According to ωB97M-V/SMD//B3LYP-D4 with no outer waters, the aqueous species FeCl4²⁻ (tetrahedral, quintet) has a lowest Fe–Cl Wiberg bond index of 0.31 and a highest iron–chlorine Wiberg bond order of 0.32. According to ωB97M-V/SMD//B3LYP-D4 with no outer waters, the aqueous species FeCl3(H2O)2⁻ (trigonal bipyramidal, quintet) has a lowest Fe–Cl Wiberg bond index of 0.29, a highest iron–chlorine Wiberg bond order of 0.36 and a Wiberg bond index (WBI) of the Fe–water bond of 0.12.